Calculated properties

PbTe₄Y₅ in I4/m by r²SCAN -> density 6.48 g/cm³, energy above competing phases 8 meV/atom, cohesive energy 4.68 eV/atom, states at Fermi level 0.44 per eV per atom
sillenite-type Bi₁₂O₂₀Ti by r²SCAN -> density 8.96 g/cm³, energy above competing phases -8 meV/atom, cohesive energy 4.18 eV/atom [measured: density = 9.1 g/cm³ (sillenite, single crystal, pycnometry)]